Computed values

diamond cubic Si (#227), Au_Si-Cr_i associate, charge -1, spin 2, about Cs symmetry, nucleus: Si with 4 Si at 2.32 to 2.36 Å, 4.83 Å from the atom with the most spin; PBEsol on HSE06 geometries (remark: not a gapped ground state in this method; sensitive to the k-mesh; the isotropic part lacks core polarization); Fermi-contact hyperfine coupling a for silicon-29 -16.6 MHz; axial spin-dipolar term b of the ²⁹Si A-tensor (A∥ = a_iso + 2b) -0.97 MHz
4H-CSi (#186), C_Si-Cl_C associate, 4H polytype, charge +2, spin 1/2, on the hexagonal site of Si and the quasi-cubic site of C, about Cs symmetry, nucleus: Si with 4 C at 1.87 to 1.91 Å, 2.61 Å from the atom with the most spin, mean of 2 alike; HSE06 (remark: the isotropic part lacks core polarization); Fermi-contact hyperfine coupling a for silicon-29 -56.2 MHz; axial spin-dipolar term b of the ²⁹Si A-tensor (A∥ = a_iso + 2b) -3.45 MHz